First-principles data

We ran r²SCAN on heavily cadmium-doped 4H-SiC (P6_3mc) with 1.56% carbon-site substitution (7.6×10²⁰ cm⁻³) (periodically repeated neutral dopants, h site coordinated by 4 Si, r2SCAN lattice constants of the pristine host, site symmetry 3m, no SOC) (remark: not checked against measurements) and found that its Cd contribution to the conduction band minimum is 3.5 % and its conduction band edge spin splitting (minority minus majority) is 0.034 eV.
When F-43m 3C-SiC with Cd impurities filling 3.12% of the C sites (N_Cd = 1.5×10²¹ cm⁻³) (non-SOC calculation, ordered array of neutral impurities, host at its undoped r2SCAN lattice constants) is calculated with r²SCAN (remark: not checked against measurements; its carriers are neither clearly free nor bound), the Cd contribution to the conduction band minimum is 5.3 % and the conduction band edge spin splitting (minority minus majority) is 0.062 eV.